formula  system  theory  remark  result
the aqueous equilibrium [WOF4(OH)]⁻ ⇌ [WO2F4]²⁻ + H⁺  -  ωB97M-V/SMD//B3LYP-D4 with 12 explicit outer waters plus a DLPNO-CCSD(T) correction found without them  the same calculation in ωB97M-V/SMD missed its lab check; the method's mean absolute error on like measurements is 1.9 log units  pKa at 25 °C -3.4
CaZrO3 (perovskite)  (110) film at +2% biaxial strain, space group Pnma, pseudocubic axes a ≤ b  PBEsol  the same calculation in PBEsol on the r2SCAN+rVV10 structure missed its lab check  optical permittivity along a 4.70; optical permittivity along b 4.70; optical permittivity along c 4.65